Simulation summary

Compound & Space group & System & Method & Remark & Result \\
\hline
Cd2SSe & P3m1 & at 1 GPa & PBE+D4 & without LO-TO splitting & highest optical phonon frequency at Γ 269 cm-1 \\
TlIn2P3 & I-4m2 & - & LDA & - & E$_{f}$ -0.09 eV atom⁻¹ \\